Simulation summary

r2SCAN meta-GGA run on MnCa4N4 (P-1, triclinic) finished: zz component of the Mn electric-field-gradient tensor in its principal axis system = 3.17 ×10²¹ V/m², EFG asymmetry parameter η at the Mn site = 0.84, magnitude of C_Q(Mn) = 25.3 MHz, Mn NQR frequency ν_NQR (highest line) = 6.87 MHz
r2SCAN meta-GGA run on Au4PdHf (C2/m, monoclinic) finished: interband contribution to ε_2 at 3 eV = 18, interband contribution to ε_2 at 5 eV = 8.7